First-principles data

[r2SCAN+rVV10] low-density amorphous SiO2, one NH3 molecule, at one supercell's bottleneck, ringed by 8 Si and 8 O atoms and centred 2.74 Å from the nearest atom of the empty host, with a closest H–O contact of 2.21 Å (remark: the glass is a bond-switching model; the top is approximate, as no saddle converged): distance covered in the barrier-crossing hop = 5.0 Å, maximum displacement of any glass atom between the initial and final states of the hop = 0.1 Å, single-hop migration barrier from the shallower site (coarser settings) = 0.31 eV, activation energy for that single hop out of the deeper well (coarser computational settings) = 0.32 eV
[r2SCAN+rVV10] Si27C18O45H54 model of porous organosilicate glass (SiCOH) with two methyls for every three silicon atoms, one HCl molecule, in the limiting constriction of one cell, whose centre lies 3.06 Å from the nearest atom of the undistorted network, shortest contact 2.10 Å for H···H (remark: the glass is a bond-switching model; a lower path may be missing; the top is approximate, as no saddle converged): distance covered in the barrier-crossing hop = 4.3 Å, maximum displacement of any glass atom between the initial and final states of the hop = 0.9 Å, single-hop migration barrier from the shallower site (coarser settings) = 0.16 eV, activation energy for that single hop out of the deeper well (coarser computational settings) = 0.18 eV
[r2SCAN+rVV10] borophosphosilicate glass (Si28B6P4O75, B:P:Si = 3:2:14), one H2 molecule, migration bottleneck in a single cell, within a ring of 5 Si, 1 B, 1 P and 7 O, nearest atom of the unperturbed glass 2.27 Å from the center, H–O the shortest contact at 2.39 Å (remark: the glass is a bond-switching model; one of the path's saddles is unconfirmed, so the barrier may be too low): distance covered in the barrier-crossing hop = 6.1 Å, maximum displacement of any glass atom between the initial and final states of the hop = 0.0 Å, single-hop migration barrier from the shallower site (coarser settings) = 0.28 eV, activation energy for that single hop out of the deeper well (coarser computational settings) = 0.29 eV